{"compound": "Si0.5Ge0.5(100)-p(2×2) (clean, asymmetric-dimer model)", "system": "Si atom (bonded to 2 H and 2 I) of intact adsorbed SiH2I2, surface coverage 0.82 nm⁻²", "method": "r2SCAN ΔSCF on r2SCAN+rVV10 geometries", "remark": "not checked against measurements; one random arrangement of the alloy; at best metastable, as a reacted form is lower", "initial-state contribution to the Si 2p3/2 core-level shift relative to Si bonded to 2 H and 2 I in gas-phase SiH2I2 [eV]": 0.80}
{"compound": "clean (0001) surface of hexagonal La2O3", "system": "Si atom (in H2ISi; bonded to 2 H and I, and to O of the surface) of reacted SiH2I2 (split into H2ISi (on La and O) and I (on La)), surface coverage 0.83 nm⁻²", "method": "r2SCAN ΔSCF on r2SCAN+rVV10 geometries", "remark": "not checked against measurements; other products may be lower", "initial-state contribution to the Si 2p3/2 core-level shift relative to Si bonded to 2 H and 2 I in gas-phase SiH2I2 [eV]": -0.92}
{"compound": "clean Mo(110)", "system": "Si atom (bonded to F and 3 C) of intact adsorbed SiMe3F, surface coverage 0.89 nm⁻²", "method": "r2SCAN ΔSCF on r2SCAN+rVV10 geometries", "remark": "not checked against measurements; at best metastable, as a reacted form is lower", "initial-state part of the Si 2p3/2 shift (relative to Si bonded to F and 3 C in gaseous SiMe3F, after adding the adsorbate-free surface's work function) [eV]": 1.37}